formula, symmetry, system, theory, result
CuIn₂Sb₂(001) surface, P2₁/c, slab thickness = 8.4 Å, HSE, work function 4.12 eV
Cd₃S₂Se(101̄0) surface, P6₃mc, slab thickness = 10.9 Å, LDA, ionisation energy 5.94 eV
Ga₃Se₂S, P3m1, "P-for-Se substitution (site 4 of 4), site fraction 1/12", r2SCAN+D3(BJ), ΔE_sub 1.67 eV
Ba₂TbNbO₆(100) surface, I4/m, slab thickness = 11.9 Å, GGA-PBEsol, average nearest-neighbor distance 2.113 Å; extent of the slab's atomic coordinates along the surface normal 10.91 Å; minimum interatomic distance 1.835 Å